At the r2SCAN+rVV10 level, RbAuGeSe3 (C2/m, monoclinic) shows an effective electron mass in the b direction of 0.26 mₑ, an electron mass 9° off the a-axis of 0.47 mₑ and an electron effective mass me* at 9° from the (001) normal of 1.9 mₑ. At the r2SCAN shifted to the HSE06 gap level, LuAg(SO4)2 (P21/m, monoclinic) shows a refractive index in the long-wavelength limit of 1.68, a high-frequency relative permittivity of 2.84, a refractive index n (λ = 589 nm) of 1.70, a Δn(λ → ∞) of 0.038, a birefringence at a wavelength of 589 nm of 0.039 and a constringence of 72. At the r2SCAN meta-GGA level, U2Fe12P7 (P-6, hexagonal) shows a net magnetic moment μ of 0.16 μ_B/atom. At the r2SCAN meta-GGA level, YPd5Ga (P4/mmm, tetragonal) shows an imaginary part of the interband dielectric function at 3 eV of 14 and an imaginary part of the interband dielectric function at 5 eV of 7.0. According to r2SCAN meta-GGA, InB3O6 (C2, monoclinic) has a B–O nearest-neighbor distance of 1.33 angstrom and an In–O nearest-neighbor distance of 2.13 angstrom. At the r2SCAN meta-GGA level, FeCu3Zn4 (P4/mmm) shows a mean Bader atomic volume of iron of 12.6 Å3, a mean Bader atomic volume of copper of 12.5 Å3 and a mean Bader atomic volume of zinc of 12.4 Å3. According to r2SCAN meta-GGA, PbHf3O8 (P2, monoclinic) has a mean Bader atomic volume of lead of 13.4 Å3, a mean Bader atomic volume of hafnium of 10.1 Å3 and a mean Bader atomic volume of oxygen of 13.4 Å3. At the r2SCAN meta-GGA level, YbPdTl (P-62m, hexagonal) shows an imaginary part of the interband dielectric function at 3 eV of 9.5 and an imaginary part of the interband dielectric function at 5 eV of 5.1.